First-principles data

Crystal, System, Functional, Remark, Interatomic distance between the attacked and leaving silicon atoms [Å], d(Si–Cl) between the attacked atom and the Cl from the molecule [Å], d(Cl_molecule–H_transferred) [Å], Internuclear distance r from the migrating H to the leaving-group Si [Å]
amorphous SiOₓ with x = 1.75 (modelled as Si40O70), "reaction Si-Si + HCl → Si-Cl + H-Si of one molecule with one Si-Si bond, at one 2.35 Å bond picked for a low transition state, with the attacked Si bonded to 3 O and 1 Si, and the leaving Si to 3 O and 1 Si at angles of 102°, 103° and 132° to the bond, with the molecule beside it, before it reacts", r2SCAN+rVV10, the glass is a bond-switching model, 2.35, 4.02, 1.30, 2.75